DFT results

| crystal | symmetry | functional | E_form [eV/atom] |
|---|---|---|---|
| K2Mg(SeO3)2 | R-3m | r2SCAN+rVV10 | -1.77 |
| LaRhTe | R3m | r2SCAN | -1.27 |
| V5Sn3Sb | P63/mcm | PBEsol | 0.12 |
| ZrMn4As2 | P42/mnm | PBEsol | -0.45 |
| LaScSb | I4/mmm | PBE | -0.89 |
| Sc2B3C5 | Pmc21 | PBE | -0.41 |
| NaSrAs | F-43m | r2SCAN+rVV10 | -1.03 |
| MnRu2Te | Fm-3m | PBE | 0.15 |
| CrVWO6 | P-31c | PBE | -2.08 |
| Cs5Mn2O6 | C2/m | r2SCAN | -1.70 |
| cubic perovskite cesium calcium fluoride | Pm-3m | r2SCAN+rVV10 | -3.79 |
| Na2Sr2NI3 | R-3m | r2SCAN | -1.35 |
| Sc3ZrSi8 | Pmm2 | r2SCAN | -0.55 |
| ZnInAlTe4 | I-4 | HSEsol | -0.53 |
| Cs3As11 | C2 | r2SCAN+rVV10 | -0.34 |
| Ra3AsI3 | I4132 | r2SCAN+rVV10 | -1.77 |
| chalcopyrite CuBS2 | - | r2SCAN | -0.45 |
| TaNi3 | I4/mmm | PBE | -0.33 |
| NaLaBiFeO6 | P21 | r2SCAN+U | -2.08 |
| BaAuIn2 | Cmcm | r2SCAN | -0.63 |
| RbRh2As2 | I4/mmm | r2SCAN+rVV10 | -0.69 |
| Rb2NaYCl6 | Fm-3m | r2SCAN+rVV10 | -2.48 |
| SrAgTeF | P4/nmm | r2SCAN | -2.15 |
| BaYAgSe3 | Cmcm | HSEsol | -1.80 |
| Sr2Ag2In | P4/mbm | r2SCAN | -0.34 |
| Ti2Cd | I4/mmm | r2SCAN | -0.09 |
| K2OsNbO6 | P63mc | r2SCAN | -2.06 |
| Rb2La2ZnTe5 | C2/m | r2SCAN+rVV10 | -1.49 |
| Ni15Al4Sb | P4/mmm | r2SCAN | -0.36 |
| nickel(III) phosphate | Cmcm | r2SCAN+rVV10 | -1.81 |
| lanthanum oxyhydroxide | P63mc | r2SCAN+rVV10 | -2.70 |
| Tl2C15F2 | P1 | r2SCAN+rVV10 | -0.37 |